{"formula": "natrotantite (Na2Ta4O11)", "xc": "DFT (r2SCAN)", "magnetic moment per atom [μB per atom]": 0.00}
{"formula": "Ag2 Ca1 S4 Sn1", "sg": "No. 111", "xc": "DFT (r2SCAN)", "magnetic moment per atom [μB per atom]": 0.00}
{"formula": "Heusler AgAuZn2", "xc": "DFT (r2SCAN)", "magnetic moment per atom [μB per atom]": 0.00}
{"formula": "Co1 Ga2 O4", "sg": "No. 227", "xc": "r2SCAN+U", "magnetic moment per atom [μB per atom]": 0.00}
{"formula": "Mn1 O4 Sc2", "sg": "No. 227", "xc": "DFT (r2SCAN)", "magnetic moment per atom [μB per atom]": 0.00}
{"formula": "Hg2SnSiAs4", "sg": "I-4", "xc": "r2SCAN+rVV10", "magnetic moment per atom [μB per atom]": 0.00}
{"formula": "luzonite Cu3AsS4", "xc": "hybrid DFT (HSE06)", "magnetic moment per atom [μB per atom]": 0.00}
{"formula": "Al2 S6 Zn3", "sg": "No. 146", "xc": "DFT (r2SCAN)", "magnetic moment per atom [μB per atom]": 0.00}